Calculated properties

[r²SCAN] zirconium at the coincidence-lattice interface of copper (111) with the nitrogen-terminated (111) face of TiN, substituting on the most open Cu site, one solute atom per 0.66 nm², matched at 4:3 surface cells, rotated by 30°, TiN strained by -2.4% and -2.4% (remark: not checked against measurements; an idealized interface, with no sites tried inside the TiN; the two sides sheared, so it depends on the coverage): solute binding energy relative to a substitutional site in bulk Cu, negative if bound = 0.04 eV
[PBE0-D3(BJ)] gaseous GeMe3(iPr): shortest Ge-C bond in the coordination sphere of the central atom = 1.954 Å, maximum Ge-C distance between the central atom and its ligands = 1.971 Å, IAO atomic charge at the Ge center = 1.00 e, net Bader charge on the Ge center = 1.59 e
[scalar-relativistic r2SCAN] isolated neutral Be–Hf diatomic system, lowest electronic state found, spin-unrestricted: net number of unpaired electrons at 1.6 Å = 0.00, net number of unpaired electrons at 1.8 Å = 4
[r2SCAN+rVV10] 1,2,4-triazole adsorbed on bare β-Mo2N(001), coverage 0.69 per nm², intact (remark: this method missed its lab check; the surface is metastable, as it has a lower form): adsorption energy, defined as E(adsorbate/surface) − E(surface) − E(free adsorbate) = -2.23 eV
[transition-state theory on optB88-vdW//r2SCAN+rVV10] bare Mo(110), bis(tert-butylimido)bis(dimethylamido)molybdenum adsorbed on a full inhibitor layer of (dimethylamino)trimethylsilane (bound by SiMe3(NMe2) → SiC5H14N* + ½ H2; 2.0 per nm²), less one molecule per cell,, 1.54 nm² cell (remark: not checked against measurements; with estimated vibrations): Arrhenius activation energy of molecular desorption at 250 °C = 3.09 eV, decadic logarithm of the molecular desorption rate constant in s⁻¹ at 150 °C = -13.6, decadic logarithm of the molecular desorption rate constant in s⁻¹ at 250 °C = -6.5, decadic logarithm of the molecular desorption rate constant in s⁻¹ at 350 °C = -1.7
[RPBE] interstitial B segregated to the (101)[010] STGB of the θ phase CuAl2, one solute atom per 0.92 nm² (remark: not checked against measurements; a lower structure of the clean boundary exists): solute-induced change in the work of separation per solute atom in the Rice-Wang model, solute staying where cleavage leaves it (negative = embrittling) = 0.10 eV
[r²SCAN] Ru (P63/mmc), under a constant hydrostatic tension of 2 GPa, in tension along [2-1-10], other stresses relaxed, stress and strain counted from the hydrostatic state: spacing of the Ru-Ru neighbours stretched most by the load at 12.5% strain in tension = 3.049 Å, spacing of the Ru-Ru neighbours stretched most by the load at 13.8% strain in tension = 3.083 Å, spacing of the Ru-Ru neighbours stretched most by the load at 15% strain in tension = 3.116 Å
[r2SCAN+rVV10] adsorbed CF3COOH on unpassivated Si(100) with a p(2×2) buckled-dimer reconstruction, coverage 0.85 per nm², intact (remark: at best metastable, as a reacted form is lower in r2SCAN+rVV10): total Bader charge summed over the adsorbate atoms, net of nuclear charge = -1.50 e, vacuum level shift upon adsorption = 0.10 eV
[r2SCAN-D4//ωB97X-D3(BJ)] the gas-phase dissociative ionization e⁻ + W(CO)2(N2) → W(CO)(N2) + CO⁺ + 2 e⁻ (remark: not checked against measurements; a ground state's spin is unsure): thermodynamic threshold energy at 0 K = 16.77 eV
[RPBE//r2SCAN+rVV10] α-cristobalite SiO2(101) with single silanols (one OH per surface Si) at 4.9 per nm², reaction O-SiH2I* + O3 → O-SiHI(OOOH)* (oxidant's insertion; following O-H* + SiH2I2 → O-SiH2I* + HI; the grafted Si is bonded to one O of the surface), 1.63 nm² cell (remark: not checked against measurements): energy of adsorption before reaction, with negative values for bound states = 0.06 eV, overall reaction energy, from the separated reactants to the product = -2.92 eV
[r2SCAN+rVV10] amorphous SiBCN with 8% H (modelled as Si28B24N54C8H10), reaction B-C + H2 → B-H + H-C of one molecule with one B-C bond, at one 1.42 Å bond picked for a low product, with the attacked B bonded to 1 N and 1 C, and the leaving C to 1 B and 2 Si at angles of 117° and 125° to the bond, with the molecule beside it, before it reacts (remark: the glass is a bond-switching model): B···C separation of the attacked centre and the leaving atom = 1.42 Å, d(B–H) between the attacked atom and the attacking atom from the molecule = 3.56 Å, d(H_attacking–H_transferred) = 0.75 Å, C(leaving)–H(transferred) distance = 3.99 Å
[ωB97M-V//ωB97X-D3(BJ)] the gas-phase dissociative ionization e⁻ + BF3 → BF2 + F⁺ + 2 e⁻ (remark: not checked against measurements): thermodynamic threshold energy at 0 K = 24.77 eV